{"compound": "MoAu", "space_group": "No. 59", "system": "in the TaAu lattice", "method": "r²SCAN", "average nearest-neighbor distance [angstrom]": 2.788, "mean distance between the molybdenum site and the 12 closest atoms [angstrom]": 2.909}
{"compound": "PtIr2Cu3", "space_group": "No. 187", "system": "in the PtNi2Cu3 lattice", "method": "r²SCAN", "average nearest-neighbor distance [angstrom]": 2.552, "mean distance between the iridium site and the 12 closest atoms [angstrom]": 2.567}
{"compound": "Ga5NP4", "space_group": "No. 44", "system": "in the Al5NP4 lattice", "method": "r²SCAN", "average nearest-neighbor distance [angstrom]": 2.197, "mean distance between the Ga site and its first-shell neighbors [angstrom]": 2.233}
{"compound": "GaAlN2", "space_group": "No. 129", "system": "under +3% shear between [110] and [001]", "method": "r²SCAN", "average nearest-neighbor distance [angstrom]": 2.025, "shortest Al nearest-neighbour distance [angstrom]": 1.993, "longest Al bond length in the first coordination shell [angstrom]": 2.069}
{"compound": "NbSiP", "space_group": "No. 129", "system": "under +3% shear between [001] and [110]", "method": "r²SCAN", "average nearest-neighbor distance [angstrom]": 2.551, "shortest P nearest-neighbour distance [angstrom]": 2.617, "longest P bond length in the first coordination shell [angstrom]": 3.109}
{"compound": "YTaO4", "space_group": "Pnc2", "system": "on the lattice of ScTaO4", "method": "HSE", "average nearest-neighbor distance [angstrom]": 1.924, "mean distance between the yttrium site and the 6 closest atoms [angstrom]": 2.200}
{"compound": "MgScCuSn", "space_group": "No. 216", "system": "in the MgScPdSn lattice", "method": "r²SCAN", "average nearest-neighbor distance [angstrom]": 2.929, "mean distance between the copper site and the 8 closest atoms [angstrom]": 2.929}
{"compound": "tetragonal silicon(IV) sulfide", "system": "[100] axis strained by +1%, remaining dimensions unchanged", "method": "r²SCAN", "average nearest-neighbor distance [angstrom]": 2.137, "shortest Si nearest-neighbour distance [angstrom]": 2.136, "longest Si bond length in the first coordination shell [angstrom]": 2.139}
{"compound": "Cs2CdO2", "space_group": "No. 139", "system": "in the Rb2CdO2 lattice", "method": "r²SCAN", "average nearest-neighbor distance [angstrom]": 2.314, "mean distance between the cesium site and the 5 closest atoms [angstrom]": 2.930}
{"compound": "ZrPt2S2Se4", "space_group": "No. 156", "system": "under +4.5% shear between [11-20] and [1-100]", "method": "r2SCAN+D3(BJ)", "average nearest-neighbor distance [angstrom]": 2.502, "shortest S nearest-neighbour distance [angstrom]": 2.409, "longest S bond length in the first coordination shell [angstrom]": 2.573}
{"compound": "Ni2MoWGe4Si4", "space_group": "C222", "system": "on the lattice of Ti2MoWGe4Si4", "method": "r²SCAN", "remark": "doubtful: the cells may differ in a second way, such as a distortion that only some of them made, so their differences needn't come from the stated change", "average nearest-neighbor distance [angstrom]": 2.459, "mean distance between the nickel site and the 14 closest atoms [angstrom]": 2.885}
{"compound": "AlGa2AsO7", "space_group": "Cm", "system": "on the lattice of AlGa2PO7", "method": "r²SCAN", "average nearest-neighbor distance [angstrom]": 1.745, "mean distance between the arsenic site and the 4 closest atoms [angstrom]": 1.660}